Simulation summary

bare Rh(111), Cl atom (in Cl3W; bonded to W) of the adsorbed product of the step WCl4* → WCl3* + Cl* (earlier: WCl5 dissociates at its bond to Cl), coverage 1.01 per nm² / PBEsol ΔSCF on r2SCAN+rVV10 geometries (remark: its lab check passed, but had no case like this; the product may have lower forms) / binding energy of the Cl 2p3/2 photoemission line (zero at the Fermi level, calibrated using one measured line): 198.11 eV
hydroxylated anatase TiO2(001), with 4.7 terminal OH per nm², Cl atom (in ClHOTi; bonded to Ti) of the adsorbed product of the step (O)2TiCl2* + H2O → (O)2TiCl(OH)* + HCl (earlier: TiCl4 binds at O-H and loses Cl as HCl, then the grafted group loses Cl as HCl to another O-H), coverage 0.78 per nm² / HSE06 ΔSCF on r2SCAN+rVV10 geometries (remark: its lab check passed, but had no case like this; the real surface's full reconstruction is left out; the product may have lower forms) / E_B(Cl 2p3/2) (adsorbate-free surface E_vac = 0, calibrated to one experimental line): 204.29 eV
bare, unpassivated (10-10) GaN, Cl atom (in Cl3Si; bonded to Si, and to Ga of the surface) of reacted SiCl4 (split into Cl3Si (on Ga and N) and Cl (on Ga)), coverage = 1.01/nm2 / r2SCAN ΔSCF on r2SCAN+rVV10 geometries (remark: its lab check passed, but had no case like this; other products may be lower) / E_B(Cl 2p3/2) (adsorbate-free surface E_vac = 0, calibrated to one experimental line): 205.43 eV
trimethylsilylated α-cristobalite SiO2(101) (2.4 OSiMe3/nm², 2.4 OH/nm²), Cl atom (bonded to Si; accepting an H bond from O; one of 2 alike) of intact adsorbed SiCl2, coverage = 0.61/nm2 / PBEsol ΔSCF on r2SCAN+rVV10 geometries (remark: its lab check passed, but had no case like this; one of several forms of this termination; at best metastable, as a reacted form is lower) / E_B(Cl 2p3/2) (adsorbate-free surface E_vac = 0, calibrated to one experimental line): 203.84 eV